crystal  system  method  remark  ⁶⁷Zn NMR quadrupolar coupling parameter C_Q [MHz]
amorphous InGaZnO4  Zn atom (bonded to 4 O; 3.88 Å from the defect) at an O vacancy holding one H (charge -1; as H on metal; the missing O was bonded to 1 Ga and 3 Zn; nearest metals Zn at 1.6 Å, Zn at 1.8 Å, Ga at 1.9 Å, Zn at 2.0 Å and In at 3.4 Å)  HSE06 on r2SCAN geometries  such values missed their lab check; a learned potential made the glass; metals trap two of the electrons, and in HSE06 such forms are almost never as stable as charge +1  15.5